compound, symmetry, functional, calculated minimum vertical gap between the valence and conduction bands [eV], calculated energy gap including spin-orbit interaction [eV]
AgNbS2, P63/mmc, HSE, 0.99, 0.00